| Formula | Space group | Theory | Electron mass (along c) [m_e] | Electron mass (along a) [m_e] | Electron mass (along b) [m_e] |
|---|---|---|---|---|---|
| Mg₂Al₄Si₅O₁₈ | #66 | r²SCAN | 0.50 | 0.52 | 0.52 |